Simulation summary

| formula | case | theory | remark | result |
|---|---|---|---|---|
| a-InGaZnO4 (low density, 5.24 g/cc) | O atom (bonded to 3 In; 3.62 Å from the defect) at interstitial H (charge -1; as H on metal; nearest metals In at 1.9 Å, In at 2.1 Å, Ga at 3.1 Å, Ga at 3.1 Å and Zn at 3.4 Å) | HSE06 on r²SCAN geometries | such values missed their lab check; a learned potential made the glass; usually not the lowest form at this charge | quadrupole coupling C_Q of ¹⁷O 5.46 MHz |
| dried non-crystalline SiO2 with strained, surface-exposed Si and free OH at an areal density of 1.4 nm⁻² | C atom (bonded to 3 C) of intact adsorbed benzaldehyde, coverage 0.69 per nm² | PBEsol ΔSCF on r²SCAN+rVV10 geometries | not checked against measurements; one small patch, and a learned potential made the glass; the surface is metastable, as it has a lower form; at best metastable, as a reacted form is lower | core-level C 1s binding-energy shift (relative to C bonded to 3 C in gaseous benzaldehyde) 0.73 eV |